Simulation summary

| Crystal | System | Method | Remark | Result |
|---|---|---|---|---|
| pristine iridium (111) substrate | surface Ir atom (bonded to 9 Ir, and to O of the adsorbate; level with the adsorbate-free surface's top heavy atom) beside reacted WOCl4 (split into Cl3OW (on Ir) and Cl (on Ir)), adsorption density 0.98 nm⁻² | r²SCAN+rVV10 | other products may be lower | minimum bond distance r_min(Ir–Ir) 2.63 angstrom; longest Ir–Ir bond 2.86 angstrom; Ir–O(ads) bond length 2.08 angstrom |
| 6-cation-layer brookite TiO₂(100) slab in vacuum | top and bottom surfaces each with 1 × (3 O removed, 2 N put in their place) per 28 Å² in-plane cell, indices in the 9.2 × 5.4 × 5.1 Å basis | PBEsol on r²SCAN+rVV10 geometries | not checked against measurements | surface formation energy (mean of both faces, relative to the crystal and free NH3 and H2O at 0 K) 3.43 J/m²; formation energy from the clean slab per 2 N substituted for 3 O (NH₃ consumed, H₂O released, negative if exothermic) 4.215 eV; absolute difference in E_vac between the top and bottom surfaces 0.00 eV |
| amorphous Si3N4 | one H2 molecule | r²SCAN+rVV10 | not checked against measurements; a learned potential made the glass; for the intact gas, which may also react with the glass | incorporation energy at the lowest-energy site (relative to the isolated gas species, negative if bound, median of 5 supercells) 0.05 eV; incorporation energy with zero-point correction at the most stable site (from the free gas, negative if exothermic, median over 5 cells) 0.19 eV |
| low quartz (SiO₂) | Oᵢ-As_Si, charge +1, atom: As with 4 O at 1.67 to 1.73 Å, part of the defect | HSE06 ΔSCF on r²SCAN geometries | such values missed their lab check | As 3d core-level shift with respect to As_Si in the +1 charge state -0.09 eV |
| a free-standing (011) film of 3 cation layers cut from polar orthorhombic (Pmn21) HfO2 | indexed on a 3.4 × 5.1 × 3.8 Å cell, bare, faces named by its polarization as cut | r²SCAN+rVV10 | not checked against measurements; the film left that phase as it relaxed, and what it became depends on the search | mean bond length of oxygen with 2 cation neighbours on the negatively polarised face 1.98 angstrom; mean Bader charge qB of oxygen with 2 cation neighbours at the negatively polarised face -1.22 e; mean bond length of oxygen with 3 cation neighbours on the negatively polarised face 2.13 angstrom; mean Bader charge qB of oxygen with 3 cation neighbours at the negatively polarised face -1.33 e; mean bond length of oxygen with 4 cation neighbours on the negatively polarised face 2.19 angstrom; mean Bader charge qB of oxygen with 4 cation neighbours at the negatively polarised face -1.35 e |
| protonolysis reaction SiH₃N(CH₃)₂(g) + N₂H₄(g) → SiH₃NHNH₂(g) + HN(CH₃)₂(g) | - | transition-state theory with Eckart tunneling on r²SCAN-D4//ωB97X-D3(BJ) | the same calculation in ωB97M-V missed its lab check on rates | log10 of the high-pressure-limit rate constant (cm³ molecule⁻¹ s⁻¹) at 100 °C -25.9; log10 of the high-pressure-limit rate constant (cm³ molecule⁻¹ s⁻¹) at 200 °C -23.7; log10 of the high-pressure-limit rate constant (cm³ molecule⁻¹ s⁻¹) at 300 °C -22.2; log10 of the high-pressure-limit rate constant (cm³ molecule⁻¹ s⁻¹) at 400 °C -21.0 |
| reaction Ru(chd)(CO)2* → Ru(CO)2* + chd* on Ru(0001) | chd: 1,3-cyclohexadiene | harmonic transition-state theory on optB88-vdW//rev-vdW-DF2 | the same calculation in rev-vdW-DF2 missed its lab check on barriers; DFT didn't follow the whole path; the saddle is mainly another motion than the bond's breaking | log10 of the forward rate coefficient in s⁻¹ at 200 °C 1.7; log10 of the forward rate coefficient in s⁻¹ at 300 °C 3.8; log10 of the forward rate coefficient in s⁻¹ at 400 °C 5.3; log10 kb (s⁻¹ per site, unit coverages) at 300 °C 2.9 |
| underdense amorphous InGaZnO₄ of density 5.24 g/cm³ | O atom (bonded to 2 In, 1 Ga and 1 Zn at 1.88 to 2.21 Å), defect-free, melt-quenched sample 3 | HSE06 on r²SCAN geometries | such values missed their lab check; a learned potential made the glass | NQCC C_Q for ¹⁷O 3.01 MHz |